Computed values

Task: estimate the MACE-MPA-0 (machine-learned potential) result for AlB₅N₆ (space group No. 8) (+2.4% isotropic strain within the (001) plane).
Answer: volume 7 Å³/atom

Q: What does rSCAN give for BaAlSiH (space group No. 156) (-1% isotropic strain within the (0001) plane)?
A: The electron effective mass is 0.30 m_e.

Q: What does MACE-MPA-0 (machine-learned potential) give for CdIn2SiO6 (space group P-6m2) (remark: without LO-TO splitting)?
A: The highest zone-center phonon is 1007 cm-1.

Q: What does DFT-PBE give for HfMoN₂ (space group No. 187) (-2% isotropic strain within the (0001) plane)?
A: The volume is 11 Å³/atom.

Q: What does MACE-MPA-0 (machine-learned potential) give for BiPbO₂ (space group No. 194)?
A: The elastic constant C44 is 22.27 GPa, the Poisson's ratio (Hill average) is 0.328, the longitudinal speed of sound in a polycrystal is 3.402 km/s, the transverse speed of sound in a polycrystal is 1.720 km/s and the elastic Debye temperature is 210.5 K.

Task: estimate the DFT-r2SCAN result for CoCO3 (space group R-3c) (+1.5% uniaxial strain along [0001]).
Answer: largest spin moment on one atom 2.588 μB, energy relative to the unstrained cell 0.802 meV/atom and uniaxial stress, positive in tension 1.853 GPa

Q: What does SCAN give for SnSi2C3 (space group I-4m2) (+2.4% biaxial strain in the (001) plane)?
A: The hole mass (harmonic mean over directions) is 0.417 m_e, the energy relative to the unstrained cell is 15.04 meV/atom and the mean in-plane stress, positive in tension is 8.107 GPa.

Task: estimate the rev-vdW-DF2 result for orthorhombic GeS (space group Pnma) (+1% uniaxial strain along [001]).
Answer: longest distance from Ge to its first shell of neighbours 2.463 Å and mean transverse strain -0.245 %

Q: What does EAM (force field) give for CoCu₃ (space group No. 166)?
A: The shear modulus (Hill average) is 53.77 GPa, the Young's modulus (Hill average) is 142.3 GPa, the elastic constant C11 is 233.9 GPa, the elastic constant C12 is 99.93 GPa, the elastic constant C13 is 75.82 GPa and the elastic constant C33 is 239.0 GPa.

Task: estimate the DFT-r2SCAN result for α-alane (-1.6% isotropic strain within the (0001) plane) (remark: doubtful).
Answer: hole mass (harmonic mean over directions) 1.732 m_e

Task: estimate the DFT-PBE result for BaSrHfPbO₆ (space group No. 25) (in the BaSrHfTiO₆ lattice) (remark: doubtful).
Answer: electron effective mass 0.35 m_e

Task: estimate the DFT-PBEsol result for Mg₆ZnS₇ (space group No. 166) (-1% [0001] uniaxial strain).
Answer: volume 17 Å³/atom

Q: What does HSEsol give for ScInN₂ (space group No. 123) (-3% [110] uniaxial strain)?
A: The computed smallest direct gap is 2.155 eV.

Task: estimate the DFT-PBE result for NaBaHfBiO₆ (space group No. 216).
Answer: density 7.281 g/cm³, mean distance to the nearest neighbour 2.254 Å, lattice constant a 8.374 Å and mean distance from the Hf site to its 6 nearest neighbours 2.072 Å

Q: What does SevenNet-0 (machine-learned potential) give for Pb₃SnRu₂O₉ (space group No. 123) (+1.5% isotropic strain within the (110) plane)?
A: The energy relative to the unstrained cell is 3.908 meV/atom and the mean in-plane stress, positive in tension is 3.137 GPa.

Q: What does DFT-HSE06 give for P₂O₅ (diphosphorus pentoxide) (space group No. 43)?
A: The computed band gap is 7.4 eV.
When P2O5 (amorphous) is measured, the optical gap is 8.6 eV (UV absorption edge).